[PBEsol] HfNb2CN2 [#164], (10-10) slab, slab thickness = 8.2 Å: γ_surf = 2.65 J/m2
[SevenNet-0 (machine-learned potential)] TiWGe2Si2 [F222], (110) surface, 8.2 Å film: γ_surf = 1.45 J/m2
[PBE] Ni2PI [#31], (100) slab, slab thickness = 5.2 Å: γ_surf = 0.25 J/m2
[PBEsol] CsBaI3 [#62], (010) slab, slab thickness = 5.2 Å: γ_surf = 0.14 J/m2
[PBEsol] Al2B3As5 [#160], (11-20) slab, slab thickness = 7.2 Å: γ_surf = 0.74 J/m2
[r2SCAN+rVV10] orthorhombic tridymite (SiO2) [#20], (110) slab, slab thickness = 4.4 Å (remark: doubtful: it includes the strain energy of another functional's geometry): γ_surf = 0.71 J/m2; vs observed: SiO2 (amorphous): mean surface energy 0.259 J/m² (296 K, heat of solution)
[r2SCAN+rVV10] CsI3 [Pnma], (010) surface, 10.2 Å film (remark: doubtful: it includes the strain energy of another functional's geometry): γ_surf = 0.14 J/m2
[LDA] C54 TiSi2 [#70], (001) slab, slab thickness = 10.7 Å: γ_surf = 2.26 J/m2
[PBEsol] Mg3Ru2 [P4132], (001) surface, 3.4 Å film: γ_surf = 1.59 J/m2
[PW91] tetragonal WSi2 [#139], (001) slab, slab thickness = 7.8 Å (remark: doubtful: it includes the strain energy of another functional's geometry): γ_surf = 2.37 J/m2
[LDA] B20 NiSi [P213], (001) surface, 6.8 Å film: γ_surf = 1.21 J/m2
[PBE] NbW [#67], (110) slab, slab thickness = 9.2 Å: γ_surf = 2.92 J/m2
[PET-OMAD-S (machine-learned potential)] Ti2NP [#166], (11-20) slab, slab thickness = 7.9 Å: γ_surf = 1.87 J/m2
[MEAM (force field)] CrFe2 [#164], (10-10) slab, slab thickness = 13.7 Å: γ_surf = 2.46 J/m2
[PET-OMat-S (machine-learned potential)] MnFe2Ni3 [#10], (001) slab, slab thickness = 6.1 Å: γ_surf = 2.12 J/m2
[r2SCAN+D3(BJ)-ATM] pyrite-type IrO2, (110) slab, slab thickness = 5.2 Å (remark: doubtful: the cells may differ in a second way, such as a distortion that only some of them made, so their differences needn't come from the stated change): γ_surf = 2.35 J/m2